DFT results

loss of one H atom from adsorbed CH$_4$ to the surface, forming CH$_3$* and H*, on Al-terminated Ni$_2$Al$_3$(10$\bar{1}$1) by optB88-vdW//rev-vdW-DF2 (remark: not checked against measurements) → reaction energy (each species adsorbed separately) -0.53 eV
borophosphosilicate glass with three B and two P to 14 Si (modelled as Si28B6P4O75), reaction Si-O + H2S → Si-SH + H-O of one molecule with one Si-O bond, mean over 3 typical bonds by r²SCAN on r²SCAN+rVV10 geometries (remark: the same calculation in r2SCAN+rVV10 missed its lab check on reaction energies; the glass is a bond-switching model) → reaction energy (from the free gas and the empty glass, negative if favourable) 1.73 eV
AlCl2I* dissociating to AlClI* + Cl* on Al/Cu-terminated η2-CuAl(001) (b < c < a) by r²SCAN+rVV10//rev-vdW-DF2 (remark: this method puts whole depositions too far uphill) → reaction energy (each species adsorbed separately) 0.14 eV
dissociation of CH$_3$CH$_2$CH$_2$CH$_2$* into CH$_3$CH$_2$CH$_2$CH* and H* on the Si-terminated TiSi(210) surface (lattice parameters b < c < a) by rev-vdW-DF2 (remark: not checked against measurements) → reaction energy (each species adsorbed separately) -0.25 eV
dissociation step *Al(CH3)Cl2 → *AlCl2 + *CH3 on the (0001) facet of Co by rev-vdW-DF2 (remark: this method puts whole depositions too far uphill; a bond is so stretched that an adsorbate may be little more than its pieces) → reaction energy (each species adsorbed separately) 0.09 eV
H loss from cyclo[CH$_2$CH$_2$CH$_2$CH$_2$CH]* to the surface, giving cyclo[CH$_2$CH$_2$CH$_2$CHCH]* + H*, on Cu(111) by rev-vdW-DF2 (remark: not checked against measurements) → reaction energy (each species adsorbed separately) -0.15 eV
formation of adsorbed HN(CH$_3$)$_2$ from Al(N(CH$_3$)$_2$)* and H*, leaving Al*, on the Al-terminated NiAl(100) facet by RPBE//rev-vdW-DF2 (remark: this method puts whole depositions too far uphill) → reaction energy (each species adsorbed separately) -0.02 eV
reaction IrCp(CO)2* + O* → IrCp(CO)* + CO2* on Ir(100) by r²SCAN+rVV10//rev-vdW-DF2 (remark: this method puts whole depositions too far uphill; an adsorbate's ring lies on the surface, and has nearly left its metal) → reaction energy (each species adsorbed separately) 0.38 eV
the reaction N2H4* → 2 NH2* on Mo(321) precovered with 12.6 NH per nm², 1.11 nm² cell by RPBE//rev-vdW-DF2 (remark: not checked against measurements) → reaction energy (each species adsorbed separately) -3.84 eV
Si(111), with one H on each top Si atom, etch step (*Si)SiBr3 + Br(g) → *Si• + SiBr4(g) (Br• breaking the last Si-Si back bond; once the site has reacted with 2 HBr), 1.15 nm² cell by r²SCAN+rVV10 (remark: not checked against measurements; the path was followed in a higher electronic state; without the halogen atom's spin-orbit coupling) → reaction energy (from the separated reactants to the adsorbed products, before desorption) -2.54 eV
*CH$_3$CH$_2$I → *CH$_2$CH$_2$I + *H on PF$_3$*-precovered Ru(0001), 2.9 PF$_3$* nm⁻², 1.02 nm² cell by rev-vdW-DF2 (remark: not checked against measurements; an adsorbed state may be short-lived) → reaction energy (each species adsorbed separately) -0.09 eV
the reaction SiN(CH3)2* → N(CH3)2* + Si* on Ru/Si-terminated CsCl-type RuSi(110) precovered with 14.4 Si per nm², 0.97 nm² cell by rev-vdW-DF2 (remark: not checked against measurements; the surface itself rearranges; an adsorbed state may be short-lived) → reaction energy (each species adsorbed separately) 0.02 eV
reaction cyclo[CCCHCHCHCH]* → CCHCHCHCHC* on Si/Ti-terminated C54-TiSi2(131) (axes a < b < c) by r²SCAN+rVV10//rev-vdW-DF2 (remark: not checked against measurements) → reaction energy (each species adsorbed separately) 0.57 eV
a-Si$_3$N$_4$ with 4.3 NH$_2$/nm² and 4.3 NH/nm², etch step (*N)3SiF + HF(g) → (*N)2SiF2 + *NH (HF breaking the Si-N back bond, with a neighbouring group of the surface as the proton's relay), at the Si that starts bonded to F at 1.61, N at 1.74, N at 1.74 and N at 1.75 Å, whose 1.74 Å bond breaks, 1.16 nm² cell by r²SCAN+rVV10 (remark: not checked against measurements; its edge-sharing tetrahedra may be unusually reactive; one patch of a glass that a learned potential made; one site of one small amorphous model; the surface is metastable, as it has a lower form) → reaction energy (from the separated reactants to the product) -1.23 eV
otherwise H-covered Si(111), reaction F* + H* → HF(g) (recombinative desorption) at two neighbouring top atoms (Ge-F and Ge-H), 1.15 nm² cell by RPBE//r²SCAN+rVV10 (remark: not checked against measurements; a state with two lone dangling bonds may have a lower, spin-polarized form) → reaction energy (to the separated products) 1.76 eV, reaction energy (to the adsorbed products, before desorption) 1.48 eV, desorption energy of the gaseous product 0.28 eV
Al–I bond cleavage in surface-bound Al(N(CH$_3$)$_2$)3I, giving adsorbed Al(N(CH$_3$)$_2$)3 and adsorbed I, on Al-terminated D023 ZrAl$_3$(110) by r²SCAN+rVV10//rev-vdW-DF2 (remark: this method puts whole depositions too far uphill) → reaction energy (each species adsorbed separately) -0.71 eV